DFT results

thermal atomic layer deposition of molybdenum on Mo(110) with MoCp(CO)2(NO) as the precursor and N2O as the co-reactant, doses: 10 Pa for 2 s then 100 Pa for 10 s, with 5 s purges by a mean-field microkinetic model on optB88-vdW//rev-vdW-DF2 (worse than guessing on published processes) (remark: this model missed its lab check; the model has no sink for the precursor's carbon, so any that stays limits growth; saturation is unsure, as dense layers rebuild the surface; self-limited growth, with solid MoN favoured; the cycles swing, perhaps falsely, and their mean is taken) => net Mo growth per cycle (400 °C) 0.30 atoms/nm²